Calculated properties

- MgHgZn2S4 (P3m1): MACE-MPA-0 (machine-learned potential) bulk modulus 58 GPa
- ordered AlP0.25As0.5Sb0.25 (No. 38): DFT (PBE) bulk modulus 64 GPa
- Zn2VLa (No. 123): PET-OMat-S (machine-learned potential) (remark: not the ground state) bulk modulus 54 GPa
- Sn2CuAgNi4 (No. 166): MACE-MPA-0 (machine-learned potential) bulk modulus 141 GPa
- bcc potassium metal: DFT (PBE) bulk modulus 4 GPa [observed: bulk modulus = 3.2 GPa (bcc, 298 K)]
- AgYGe (No. 189): r2SCAN meta-GGA bulk modulus 91 GPa
- BC8 silicon: DFT-LDA bulk modulus 93 GPa [observed: bulk modulus = 117 GPa (Si-III (bc8), pressure derivative fixed at 5, compression)]
- Rb2NiO2 (I4/mmm): DFT (PBEsol) bulk modulus 28 GPa
- titanium orthosilicate (TiSiO4) (No. 216): SevenNet-0 (machine-learned potential) bulk modulus 118 GPa
- MoCrN2 (No. 166): SevenNet-0 (machine-learned potential) (remark: not the ground state) bulk modulus 200 GPa
- Zn6AuNi5 (No. 47): PET-OMat-S (machine-learned potential) bulk modulus 142 GPa
- Ni2CoFeB4 (No. 6): SevenNet-l3i5 (machine-learned potential) bulk modulus 263 GPa